crystal & space group & case & theory & remark & result \\
\hline
amorphous InGaZnO4 (cooled at 270 K/ps) & - & O atom (bonded to 2 In and 1 Ga; 3.93 Å from the defect) at interstitial H (charge -1; as H on metal; nearest metals Zn at 1.7 Å, In at 1.9 Å, Zn at 2.6 Å, Ga at 2.8 Å and Ga at 3.0 Å) & r2SCAN & such values missed their lab check; a learned potential made the glass; usually not the lowest form at this charge & nuclear quadrupole coupling constant C_Q of ¹⁷O 5.66 MHz; EFG asymmetry parameter η 0.29 \\
amorphous In-Zn oxide (In:Zn = 1:1) & - & O atom (bonded to 4 Zn; 3.71 Å from the defect) at an O vacancy holding one H (charge -1; as H on metal; the missing O was bonded to 3 In and 1 Zn; nearest metals In at 1.7 Å, In at 2.3 Å, In at 2.5 Å, In at 2.5 Å and Zn at 3.5 Å) & LAK on r2SCAN geometries & such values missed their lab check; a learned potential made the glass; it may ionize in a larger cell; metals trap two of the electrons, and in HSE06 such forms are almost never as stable as charge +1; the sign means little, as η is near 1 & nuclear quadrupole coupling constant C_Q of ¹⁷O 2.18 MHz \\
gas-phase reaction SbH2(vinyl) → SbH + C2H4 & - & - & ωB97M-V//PBE0-D3(BJ) & not checked against measurements & reaction enthalpy change, ΔH_rxn (298 K) 66.3 kJ/mol; reaction Gibbs free energy at 298 K and 1 bar 29 kJ/mol; reaction Gibbs free energy at 500 K and 1 bar 3 kJ/mol; reaction Gibbs free energy at 700 K and 1 bar -22 kJ/mol \\
bromellite (beryllium oxide) & - & fluorine on the oxygen site (F_O), defects of charge +1 at 1×10²⁰ cm⁻³, no scattering by free electrons or holes, mean over crystal directions & HSE06 (partly with r2SCAN force constants) + T-matrix and Boltzmann transport & the same calculation in r2SCAN missed its lab check on dopants that give free carriers; the defect's scattering is probably a little low & κ_L (300 K, boundary MFP 20 nm) 49.5 W m-1 K-1; κ_L (300 K, boundary MFP 100 nm) 119 W m-1 K-1; κ_L (300 K, boundary MFP 1000 nm) 202 W m-1 K-1 \\
La7Ir3 & P63mc, #186 & r²SCAN geometry & r2SCAN + spin-orbit coupling & - & ⟨v_F⟩ 1.98 ×10⁵ m/s \\
Al2O3 on the As-terminated (001) face of In0.5Ga0.5As & - & As atom (bonded to 1 H at 1.52 Å, 1 Ga at 2.49 Å, 1 Al at 2.57 Å and 1 In at 2.79 Å; 1.0 Å into the In0.5Ga0.5As from the interface) in a stack & r2SCAN ΔSCF on HSE06 geometries & atoms' shifts narrowly missed their lab check; one small model of the interface; the alloy is an ordered stand-in & As 3d binding energy shift relative to the average inside the In0.5Ga0.5As layer 0.80 eV \\
0.5 ML O(3-fold hollow)/Mo(110)-(2×1) & - & C atom (bonded to 3 H and N; C-N 1.45 Å) of intact adsorbed HfCp(NMe2)3, areal coverage of 0.89 per square nanometer & r2SCAN ΔSCF on r2SCAN+rVV10 geometries & not checked against measurements; at best metastable, as a reacted form is lower; the hole is probably overscreened in this small cell & work-function-corrected C 1s BE shift (adsorbate-free surface Φ added) relative to C coordinated to 3 H and one N in tris(dimethylamino)cyclopentadienylhafnium vapor -0.41 eV; final-state (screening) part of the C 1s shift (relative to C bonded to 3 H and N in gaseous HfCp(NMe2)3, after adding the adsorbate-free surface's work function) -1.49 eV \\
supported Ti_4 cluster on a single layer of WS2 & - & lowest-energy geometry found, no chemical reaction with the support & r2SCAN+rVV10 & this method missed its lab check & energy gain per atom on clustering of isolated adatoms (positive if clustering is favourable) 1.24 eV; formation energy per atom relative to the bulk metal 1.78 eV; mean adsorption energy per atom relative to free atoms (positive = exothermic) 3.10 eV \\
oxygen vacancy in amorphous mixed In–Zn oxide, metal ratio In:Zn = 1:2 & - & E_F − E_CBM = 0, Δμ = 0 with respect to ½O2 & HSE06 & a learned potential made the glass; not checked against measurements & sample-to-sample standard deviation of the lowest-energy-site formation energy, charge state +2 0.28 eV; sample-to-sample standard deviation of the lowest-energy-site formation energy, charge state 0 0.25 eV \\
diamond cubic Si & Fd-3m & Al on Si's site next to Au on Si's site, charge -1, spin 1/2, about Cs symmetry, nucleus: Si with 3 Si at 2.32 to 2.37 Å and 1 Au at 2.40 Å, with the most spin, mean of 2 alike & HSE06 & the isotropic part lacks core polarization & ²⁹Si HFC A_xx (principal value of smallest magnitude) -69.6 MHz; ²⁹Si hyperfine parameter A_2 (principal values ordered by magnitude) -71.0 MHz; silicon-29 hyperfine interaction along the principal axis of strongest coupling -139 MHz \\
monoclinic HfO2 & P21/c & Y on Hf's site, charge +1, spin 1, about C1 symmetry, nucleus: Hf with 7 O at 2.04 to 2.22 Å, 2.14 Å from the atom with the most spin & HSE06 & a lower, rearranged state exists; the isotropic part lacks core polarization & A_iso(¹⁷⁷Hf) -9.19 MHz; dipolar ¹⁷⁷Hf hyperfine coupling constant T (A∥ = a_iso + 2T) -0.40 MHz \\
RhCl(PF3)2* → Rh(PF3)2* + Cl* on Rh(211) & - & - & harmonic transition-state theory on optB88-vdW//rev-vdW-DF2 & the same calculation in rev-vdW-DF2 missed its lab check on barriers; it probably has a faster way to split & log10(k_rev/s⁻¹) at 300 °C, per site at unit coverages 6.6; log10 of the reactive sticking coefficient at 300 °C 0.0 \\